First-principles data

crystal	symmetry	system	theory	calculated smallest direct gap [eV]	expt.
BN	-	sheet	HSEsol	6.091	-
zinc-blende AlP	F-43m	-	PBE0	4.688	smallest direct gap 3.62 eV (zincblende, 298 K)